Calculated properties

Within r2SCAN, LiSr3RuO6 (space group R-3c) is found to have an E_f of -2.46 eV atom⁻¹.

Within r2SCAN, orthorhombic Ti3GeN (space group #63) is found to have a shear modulus of 107 GPa and a Young's modulus E of 267 GPa.